First-principles data

When LiAlO2 (Cmmm) is calculated with HSE06@PBE, the calculated band gap is 5.74 eV.